TiPdAs [P-62m]
functional: r2SCAN+rVV10
net spin moment: 0.00 Bohr magnetons per atom